First-principles data

Formula  System  Functional  Remark  Stable charge state across the a-In3GaZn2O8 band gap [e]
near-interface oxygen vacancy in a-Al2O3/a-In3GaZn2O8  3.3 Å into the amorphous Al2O3 from interface 1, at a site bonded to 4 Al  HSE06  one site in one model; shallow levels aren't counted; a lower structure may be missing  2
V_O–F complex near the a-HfO2/a-In3GaZn2O8 interface  5.1 Å into the amorphous HfO2 from interface 1  HISS  one site in one model; shallow levels aren't counted  1